Computed values

At the DD-PBE0 on HSE06 geometries level, Ba on Hf's site next to Ti on Hf's site in monoclinic HfO2 (space group P21/c) (charge -1, spin 1/2, about C1 symmetry) (remark: this charge is never the stable one) shows a net spin magnetization summed over all Ba sites of 0.01 electrons, a net spin magnetization summed over all Hf sites of -0.02 electrons, a net spin magnetization summed over all O sites of 1.01 electrons and a net spin magnetization summed over all Ti sites of -0.01 electrons.